Simulation summary

According to PET-OMat-S (machine-learned potential), WRu4Ag3 (I4/mmm, no. 139) (remark: without LO-TO splitting) has a top optical phonon of 218 cm⁻¹.